DFT results

| formula | system | method | remark | result |
|---|---|---|---|---|
| exchange reaction WF6(g) + Zn(C2H5)2(g) → W(C2H5)F5(g) + Zn(C2H5)F(g) | - | PBE0-D3(BJ)//ωB97X-D3(BJ) | not checked against measurements | Δ‡H at 298 K (singlet PES, referenced to separated reactants) 59.6 kJ/mol |
| gas-phase reaction SiH3(NSi2H6) + H2O → SiH3(OH) + disilazane | NSi2H6: disilylamido | ωB97M-V//PBE0-D3(BJ) | not checked against measurements; the barrier from the reactants' complex may be much higher | one-step barrier height in enthalpy at 298 K with respect to the free reactants 106.6 kJ/mol; Gibbs free energy of activation at 298 K and 1 bar (one step, relative to separated reactants) 151 kJ/mol; Gibbs free energy of activation at 500 K and 1 bar (one step, relative to separated reactants) 181 kJ/mol; Gibbs free energy of activation at 700 K and 1 bar (one step, relative to separated reactants) 211 kJ/mol |
| gas-phase reaction CH3C(O)OH + cyclo[CH2SiH2CH2SiH2] → CH3SiH2CH2SiH2OC(CH3)O | second reactant: a molecular model of a carbosilane ring of two Si; surface modeled: a low-k organosilicate | PW6B95-D3(BJ)//ωB97X-D3(BJ) | not checked against measurements | Δ‡H at 298 K (singlet PES, referenced to separated reactants) 95.3 kJ/mol |
| gas-phase reaction Sc(N(CH3)2)3 → ScH(N(CH3)2)2 + CH3NCH2 | - | ωB97M(2)//PBE0-D3(BJ) | the same calculation in ωB97M-V missed its lab check on main-group barriers; the saddle lies below the separated products | transition-state enthalpy relative to reactants at 298 K, one step 112.2 kJ/mol |
| the gas-phase reaction Pt(CH3)3Cp → Pt(CH3)Cp + C2H6 | - | RPBE//PBE0-D3(BJ) | the same calculation in ωB97M-V missed its lab check on main-group barriers | transition-state enthalpy relative to reactants at 298 K, one step 175.9 kJ/mol |
| the gas-phase reaction Te(NEt2)2 → Te(NHEt)(NEt2) + C2H4 | - | ωB97M(2)//PBE0-D3(BJ) | not checked against measurements | H_TS − H_reactants at 298 K, single step 263.4 kJ/mol |
| gas-phase abstraction reaction of H atoms with AlH(CH3)2 to give Al(CH3)2 and H2 | - | PBE0-D3(BJ)//ωB97X-D3(BJ) | the same calculation in ωB97M-V missed its lab check on activation energies | 298 K activation enthalpy for the doublet channel measured from the separated-reactant asymptote -52.8 kJ/mol |
| gas-phase reaction SeH(OEt) → SeH(OH) + C2H4 | - | r2SCAN-D4//PBE0-D3(BJ) | not checked against measurements | H_TS − H_reactants at 298 K, single step 214.4 kJ/mol |
| gas-phase reaction SiCl3OH → SiCl2O + HCl | - | ωB97M-V | this method missed its lab check on main-group barriers; the saddle lies below the separated products | transition-state enthalpy relative to reactants at 298 K, one step 250.8 kJ/mol; transition-state entropy relative to reactants at 298 K and 1 bar, one step -1 J/(mol K) |
| vapor-phase reaction of the trimethylenemethane complex Ru(TMM)(CO)2 with Si2H6 yielding Ru(SiH3)2(TMM)(CO)2 | tmm: trimethylenemethane | ωB97M-V//ωB97X-D3(BJ) | this method missed its lab check on activation energies | Δ‡H at 298 K (singlet PES, referenced to separated reactants) -25.2 kJ/mol |
| gas-phase reaction WF5 + NH3 → WF4(NH2) + HF | - | CCSD(T)//ωB97M-V | not checked against measurements; the reactants first form a complex; the barrier from the reactants' complex may be much higher | one-step barrier height in enthalpy at 298 K with respect to the free reactants -12.8 kJ/mol |
| the gas-phase reaction Mg(OEt)2 + NH3 → Mg(NH2)(OEt) + EtOH | - | ωB97M(2)//PBE0-D3(BJ) | not checked against measurements; the saddle lies below the separated products; the reactants first form a complex; the barrier from the reactants' complex may be much higher | one-step barrier height in enthalpy at 298 K with respect to the free reactants -34.9 kJ/mol |
| gas-phase oxidative addition of CH3CH2I to CuCl to form Cu(C2H5)ClI | - | ωB97M-V//ωB97X-D3(BJ) | this method missed its lab check on activation energies; a lower saddle may exist; backside and radical paths weren't searched | activation enthalpy at 298 K relative to the separated reactants on the triplet surface 205.5 kJ/mol |
| gas-phase reaction TiH(OiPr)3 → Ti(OiPr)2 + iPrOH | - | PBE0-D3(BJ) | not checked against measurements; the saddle lies below the separated products; the products need a change of spin | H_TS − H_reactants at 298 K, single step 236.4 kJ/mol; S_TS − S_reactants at 298 K and 1 bar, single step 2 J/(mol K) |
| the gas-phase reaction TiCp2Cl2 + H2O → TiCp2Cl(OH) + HCl | - | ωB97M-V//PBE0-D3(BJ) | not checked against measurements; the barrier from the reactants' complex may be much higher | one-step barrier height in enthalpy at 298 K with respect to the free reactants 89.1 kJ/mol; Gibbs free energy of activation at 298 K and 1 bar (one step, relative to separated reactants) 137 kJ/mol; Gibbs free energy of activation at 500 K and 1 bar (one step, relative to separated reactants) 170 kJ/mol; Gibbs free energy of activation at 700 K and 1 bar (one step, relative to separated reactants) 203 kJ/mol |
| exchange reaction Pt(CH2CHCH2)2(g) + Zn(C2H5)2(g) → Pt(CH2CHCH2)(C2H5)(g) + Zn(CH2CHCH2)(C2H5)(g) | - | r2SCAN-D4//ωB97X-D3(BJ) | not checked against measurements; the saddle lies below the separated products | Δ‡H at 298 K (singlet PES, referenced to separated reactants) 26.7 kJ/mol |
| gas-phase reaction PH2(OtBu) → PH + tBuOH | - | r2SCAN-D4//PBE0-D3(BJ) | not checked against measurements; the products need a change of spin | H_TS − H_reactants at 298 K, single step 245.5 kJ/mol |
| the gas-phase reaction Rh(MeCp)(chd) + H2 → RhH(chd) + MeCpH | chd: 1,3-cyclohexadiene | PBE0-D3(BJ) | not checked against measurements; the saddle lies below the separated products; oxidative addition wasn't searched | one-step barrier height in enthalpy at 298 K with respect to the free reactants 158.0 kJ/mol; activation entropy at 298 K and 1 bar for a single step, relative to separated reactants -107 J/(mol K) |
| gas-phase reaction ZnMe(NHEt) → ZnHMe + HN=CHMe | - | PBE0-D3(BJ) | not checked against measurements | H_TS − H_reactants at 298 K, single step 163.0 kJ/mol; S_TS − S_reactants at 298 K and 1 bar, single step -7 J/(mol K) |
| gas-phase ligand exchange via proton transfer MoCl5 + CH3CH(CH3)OH → Mo(CH3CH(CH3)O)Cl4 + HCl | - | PBE0-D3(BJ)//ωB97X-D3(BJ) | the same calculation in ωB97M-V missed its lab check on activation energies | 298 K activation enthalpy for the doublet channel measured from the separated-reactant asymptote -12.8 kJ/mol |
| exchange reaction AlH(CH3)2(g) + SiH2Cl2(g) → AlH2(CH3)(g) + SiHCl2CH3(g) | - | CCSD(T)//ωB97X-D3(BJ) | not checked against measurements | Δ‡H at 298 K (singlet PES, referenced to separated reactants) 70.1 kJ/mol |
| the gas-phase reaction Hf(MeCp)2(CH3)2 + SiH3OH → Hf(OSiH3)(MeCp)(CH3)2 + MeCpH | second reactant: a molecular model of a lone silanol, in its smallest model; surface modeled: silica; MeCpH: 1-methylcyclopentadiene | ωB97M-V//ωB97X-D3(BJ) | not checked against measurements; part of the path wasn't followed, so the barrier may be higher | Δ‡H at 298 K (singlet PES, referenced to separated reactants) 63.2 kJ/mol |
| gas-phase reaction IrF6 + CH3OH → Ir(CH3O)F5 + HF | - | PBE0-D3(BJ)//ωB97X-D3(BJ) | the same calculation in ωB97M-V missed its lab check on activation energies; strong spin-orbit coupling is left out | Δ‡H at 298 K (quartet path, vs. separated reactants) 101.7 kJ/mol |
| gas-phase reaction MoO2Br2 + HOSiH2OSiH2OH → MoO(OSiH2OSiH2OH)(OH)Br2 | second reactant: a molecular model of a pair of neighbouring silanols; surface modeled: silica | ωB97M-V//ωB97X-D3(BJ) | not checked against measurements; a proton relay through the neighboring OH wasn't searched, and can be far lower; another of the model's groups binds in the highest saddle, which may lie too low | Δ‡H at 298 K (singlet PES, referenced to separated reactants) 35.1 kJ/mol |
| gas-phase reaction PCl3 + NH3 → PCl2(NH2) + HCl | - | ωB97M-V//PBE0-D3(BJ) | not checked against measurements; the barrier from the reactants' complex may be much higher | one-step barrier height in enthalpy at 298 K with respect to the free reactants 37.4 kJ/mol; Gibbs free energy of activation at 298 K and 1 bar (one step, relative to separated reactants) 81 kJ/mol; Gibbs free energy of activation at 500 K and 1 bar (one step, relative to separated reactants) 111 kJ/mol; Gibbs free energy of activation at 700 K and 1 bar (one step, relative to separated reactants) 141 kJ/mol |
| gas-phase reaction InCl3 + HF → InFCl2 + HCl | - | r2SCAN-D4//ωB97M-V | not checked against measurements; the saddle lies below the separated products; the barrier from the reactants' complex may be much higher | one-step barrier height in enthalpy at 298 K with respect to the free reactants -9.0 kJ/mol |
| gas-phase reaction SiCl4 + (CH3)3CNH2 → SiCl3NHC(CH3)3 + HCl | - | r2SCAN-D4//ωB97X-D3(BJ) | the same calculation in ωB97M-V missed its lab check on activation energies | Δ‡H at 298 K (singlet PES, referenced to separated reactants) 48.0 kJ/mol |
| gas-phase reaction Rh(EtCp)(cod) → Rh(CH3)(cod) + cyclo[C(CH2)CHCHCHCH] | cod: 1,5-cyclooctadiene | ωB97M-V//PBE0-D3(BJ) | this method missed its lab check on main-group barriers; the saddle lies below the separated products; a bond opens before this saddle, over an unknown barrier | transition-state enthalpy relative to reactants at 298 K, one step 282.9 kJ/mol |
| gas-phase conversion of In(CH3)3 to In(SiHCl2)(CH3)2 via silylation by SiH2Cl2 with release of CH4 | - | ωB97M-V//ωB97X-D3(BJ) | not checked against measurements | Δ‡H at 298 K (singlet PES, referenced to separated reactants) 145.8 kJ/mol |
| the gas-phase protolysis MoCl4 + CH3CH(CH3)OH → Mo(CH3CH(CH3)O)Cl3 + HCl | - | ωB97M-V//ωB97X-D3(BJ) | this method missed its lab check on activation energies; the saddle lies below the separated products | activation enthalpy at 298 K relative to the separated reactants on the triplet surface -14.7 kJ/mol |
| gas-phase oxidative addition of Si2H6 to Rh(CH2CHCH2)(CO) to form Rh(CH2CHCH2)(SiH3)2(CO) | - | PBE0-D3(BJ)//ωB97X-D3(BJ) | the same calculation in ωB97M-V missed its lab check on activation energies | Δ‡H at 298 K (singlet PES, referenced to separated reactants) -132.7 kJ/mol |
| the gas-phase reaction AlH2(hfac) → Al(hfac) + H2 | hfac: hexafluoroacetylacetonate | PBE0-D3(BJ)//ωB97M-V | the same calculation in ωB97M-V missed its lab check on main-group barriers | transition-state enthalpy relative to reactants at 298 K, one step 304.6 kJ/mol |